Computed values

HSE06+D3(BJ) gives tellurium on the selenium site (Te_Se) (next to 3 Mo) in orthorhombic NbMo3S4Se4 in Pmm2, #25 (1 in 8) a density of electronic states g(E) within roughly 0.4 eV on either side of the Fermi level of 0.238 states/eV per atom.
PET-OMat-S (machine-learned potential) predicts that tetragonal Sc5SiTe4 in I4/m, #87 has an enthalpy of formation of -1.09 eV atom⁻¹.
DFT-r2SCAN gives the (100) surface of Cs2CuAuCl2Br4 in I4/mmm (11.2 Å film) an EA of 5.33 eV.
DFT-PBEsol gives tin on the niobium site (Sn_Nb) in orthorhombic Ti2NbB4 in Immm, #71 (1 in 5) a substitution energy E_sub of 6.12 eV.
DFT-PBEsol predicts that Ba3CaNi in R-3m has a density of electronic states g(E) within roughly 0.4 eV on either side of the Fermi level of 0.887 states/eV per atom.
vdW-DF3-opt2 gives the orthorhombic CdZn2S3(100) surface in Imm2, #44 (9.7 Å film) an EA of 4.31 eV.
r2SCAN+D4 gives a neutral In vacancy (site 7 of 7) in In7GaP6As2 in Pm (32-atom cell, from the pure elements) an E_form of 4.14 eV.
DFT-r2SCAN gives orthorhombic Cu2GaAlTe4 in Fmm2, #42 a V/N of 27.4 Å³/atom.
r2SCAN+rVV10 predicts that trigonal Ru3PtNi3Ge4 in P3m1, #156 has a density of electronic states g(E) within roughly 0.4 eV on either side of the Fermi level of 0.681 states/eV per atom.
BEEF-vdW predicts that trigonal Mg3Y3PdCuAl in P3, #143 has a density of electronic states g(E) within roughly 0.4 eV on either side of the Fermi level of 0.747 states/eV per atom.
DFT-HSE06 gives the tetragonal Ta4AlSi(100) surface in I422, #97 (12.4 Å film) (remark: doubtful: it includes the strain energy of another functional's geometry) a surface energy of 3.18 J/m².
HISS gives a freestanding sheet of Sb6S4Se2Te3 a calculated widest gap in the density of states around E_F of 1.204 eV and a calculated electronic gap between occupied and empty levels of 1.204 eV.
DFT-HSE06 predicts that monoclinic Co2Ag3Al3 in Cm, #8 (remark: doubtful: it includes the strain energy of another functional's geometry) has an enthalpy of formation of -0.08 eV atom⁻¹.
DFT-r2SCAN predicts that a neutral Ra vacancy in RaB2SnO6 in R-3 (40-atom cell) has a mean outward NN displacement Δr around the defect of 0.032 Å and a greatest distance moved by any host atom of 0.099 Å.
DFT-PBEsol gives tetragonal FeCoPd2 in I4/mmm, #139 a bulk modulus B_0 of 205 GPa.
r2SCAN+D3(BJ) gives Sn substituting for Sb in Sr3BSbO3 in P63/mmc (1 in 6) a total magnetic moment per cell of 1 Bohr magnetons and a maximum spin magnetic moment on a single atom of 0.452 Bohr magnetons.
DFT-r2SCAN gives orthorhombic Cu4Hg2SnGeS8 in Amm2, #38 a ρ_calc of 5.553 g/cm^3, a mean nearest-neighbour distance of 2.331 Å, an a of 7.850 Å, a b of 7.848 Å, a c of 10.71 Å and an avg. distance from Sn to its 4 NNs of 2.423 Å.
DFT-r2SCAN gives a neutral tellurium vacancy (V_Te) in rhombohedral NiTeS2 in R-3m, #166 (28-atom cell) a density of electronic states g(E) within roughly 0.4 eV on either side of the Fermi level of 0.585 states/eV per atom.
DFT-PBEsol gives rhenium on the lutetium site (Re_Lu) in M-fergusonite LuNbO4 (1 in 4) a total magnetic moment per cell of 2 Bohr magnetons.
SCAN predicts that the orthorhombic Ga(110) surface in Cmcm, #63 (10.5 Å film) has a density of electronic states g(E) within roughly 0.4 eV on either side of the Fermi level of 0.382 states/eV per atom.
HSE12 gives the (110) surface of La2ZnIn in P4/mmm (5.3 Å film) (remark: doubtful: it includes the strain energy of another functional's geometry) a surface energy of 0.88 J/m².
DFT-PBEsol predicts that the monoclinic CsMgTlTe2(010) surface in C2/m, #12 (9.4 Å film) has a surface energy of 0.26 J/m².
MACE-MPA-0+D3(BJ) (machine-learned potential) gives monoclinic HfSnPtSe6 in Cm, #8 a bulk modulus B_0 of 38 GPa.
PET-OMat-S (machine-learned potential) predicts that lutetium on the strontium site (Lu_Sr) in monoclinic ordered Sr0.5Ca0.5N2 in C2, #5 (1 in 4) has a substitution energy E_sub of -0.38 eV.